According to r2SCAN meta-GGA, a Ga atom (with a share of the trapped electrons; neighbours O at 1.91, 1.92 and 1.99 Å; nearest metal Zn at 2.59 Å; 1.39 Å from the defect) at an O vacancy (charge 0; the missing O was bonded to 1 Ga and 2 Zn; nearest metals Ga at 1.4 Å, Zn at 1.5 Å, Zn at 2.1 Å, Zn at 3.1 Å and In at 3.5 Å) in amorphous indium gallium zinc oxide with an atomic ratio of In:Ga:Zn = 2:1:3 (remark: a learned potential made the glass) has a change in s-orbital occupation in the atomic sphere relative to the same atom in the defect-free structure of 0.10.